DFT results

We ran r2SCAN on zinc thioaluminate [I-4] and found that its mean linear thermal expansion at 300 K in the full quasi-harmonic approximation by r2SCAN is 7.0 10⁻⁶/K and its share of the positive part of the expansion at 300 K that modes with a negative Grüneisen parameter cancel, by r2SCAN is 2 %.